DFT results

1. trigonal yttrium oxide fluoride, Se_F defect: DFT-r2SCAN dNN(Se–O) at q = +5 1.76 Å, off-center distance of the Se dopant, charge state +5 2.25 Å, dNN(Se–O) at q = +3 1.89 Å, off-center distance of the Se dopant, charge state +3 2.16 Å, dNN(Se–O) at q = +1 1.89 Å, off-center distance of the Se dopant, charge state +1 0.66 Å
2. orthorhombic lead zirconium oxide, Se_O defect, 4f position, CN = 2 (Zr), average bond length 2.05 Å: DFT-r2SCAN dNN(Se–O) at q = +6 1.74 Å, off-center distance of the Se dopant, charge state +6 1.97 Å, dNN(Se–Zr) at q = 0 2.52 Å, off-center distance of the Se dopant, charge state 0 0.06 Å, dNN(Se–Zr) at q = -2 2.56 Å, off-center distance of the Se dopant, charge state -2 0.08 Å